First-principles data

Ta7Ni (Im-3m), +0.75% biaxial strain in the (110) plane | r2SCAN meta-GGA | D_calc: 16.01 g/cc | mean nearest-neighbor separation: 2.800 Å | minimum distance from Ta to its nearest neighbors: 2.800 Å | longest Ta bond length in the first coordination shell: 2.831 Å | strain perpendicular to the (110) plane: -0.942 %
Sc5AuAg4 (P4/mmm) | r2SCAN meta-GGA | D_calc: 7.146 g/cc | mean nearest-neighbor separation: 2.945 Å | a-axis lattice constant: 3.412 Å | c: 17.03 Å | ⟨d⟩ from the Au site to its 8 NNs: 2.926 Å
CoCu (R-3m), at a pressure of 2 GPa | GGA-PBEsol | D_calc: 9.455 g/cc | mean nearest-neighbor separation: 2.451 Å | shortest distance between copper and a neighbouring atom: 2.451 Å
Ag5Al3 (P3m1) | GGA-PBEsol | D_calc: 7.862 g/cc | mean nearest-neighbor separation: 2.776 Å | a-axis lattice constant: 2.899 Å | c: 18.00 Å | ⟨d⟩ from the Ag site to its 12 NNs: 2.863 Å
MgNiPI (Pmm2) | r2SCAN meta-GGA | D_calc: 4.120 g/cc | mean nearest-neighbor separation: 2.367 Å | a-axis lattice constant: 3.757 Å | b: 4.275 Å | c: 6.045 Å | ⟨d⟩ from the Ni site to its 2 NNs: 2.171 Å
HfRuIn5 (P4/mmm) | r2SCAN meta-GGA | D_calc: 9.426 g/cc | mean nearest-neighbor separation: 2.834 Å | a-axis lattice constant: 4.536 Å | c: 7.309 Å | ⟨d⟩ from the Ru site to its 8 NNs: 2.715 Å
BaPbSn2O6 (P4/mmm) | r2SCAN meta-GGA | D_calc: 8.118 g/cc | mean nearest-neighbor separation: 2.219 Å | a-axis lattice constant: 4.110 Å | c: 8.211 Å | ⟨d⟩ from the Pb site to its 12 NNs: 2.895 Å
Y4BiTe3 (P2/c) | r2SCAN meta-GGA | D_calc: 6.584 g/cc | mean nearest-neighbor separation: 3.094 Å | a-axis lattice constant: 7.599 Å | b: 8.757 Å | c: 7.612 Å | cell angle beta (conventional cell): 109.4 deg
Hf8SiC3 (R-3m) | r2SCAN meta-GGA | D_calc: 11.58 g/cc | mean nearest-neighbor separation: 2.289 Å | a-axis lattice constant: 6.609 Å | c: 16.96 Å | average Hf-site bond length (first coordination sphere): 2.276 Å
Ni2AuIn4 (R-3m) | GGA-PBEsol | D_calc: 9.492 g/cc | mean nearest-neighbor separation: 2.623 Å | a-axis lattice constant: 4.174 Å | c: 26.91 Å | ⟨d⟩ from the Ni site to its 8 NNs: 2.642 Å
infinite-layer YNiO2 | GGA-PBEsol | D_calc: 6.674 g/cc | mean nearest-neighbor separation: 2.037 Å | a-axis lattice constant: 3.799 Å | c: 3.096 Å | ⟨d⟩ from the Y site to its 8 NNs: 2.450 Å
Ni2Cu2InSb (P-6m2) | r2SCAN meta-GGA | D_calc: 9.284 g/cc | mean nearest-neighbor separation: 2.529 Å | a-axis lattice constant: 4.357 Å | c: 5.233 Å | ⟨d⟩ from the Sb site to its 11 NNs: 2.716 Å
V4Os3Co (P4/mmm) | GGA-PBEsol | D_calc: 13.43 g/cc | mean nearest-neighbor separation: 2.545 Å | a-axis lattice constant: 2.988 Å | c: 11.54 Å | average Os-site bond length (first coordination sphere): 2.709 Å
VAg8 (I4/mmm), antiferromagnetic order between adjacent (110) planes | GGA-PBEsol | D_calc: 10.18 g/cc | mean nearest-neighbor separation: 2.842 Å
Sn6H14O5 (C2), at a pressure of 3 GPa | r²SCAN+D3(BJ) | D_calc: 4.547 g/cc | mean nearest-neighbor separation: 1.390 Å | average Sn-site bond length (first coordination sphere): 1.723 Å
CeNiHg (P-62m) | r2SCAN meta-GGA | D_calc: 10.89 g/cc | mean nearest-neighbor separation: 2.806 Å | a-axis lattice constant: 7.431 Å | c: 3.821 Å | ⟨d⟩ from the Hg site to its 12 NNs: 3.078 Å